Simulation summary

We ran GGA-PBEsol on the band of the Si-O stretch of OH bonded to Si (the lower in wavenumber of 2 such; one mode per cell) at the reacting site after the step O-H* + Mo(NtBu)2(NMe2)2 → O-Mo(NtBu)2(NMe2)* + HNMe2 on α-cristobalite SiO2(101) with 4.9 single silanols per nm² (1.6 nm² cell) (remark: not checked against measurements; the product may have lower forms) and found that its surface-normal component of the infrared intensity per cell is 17 km/mol.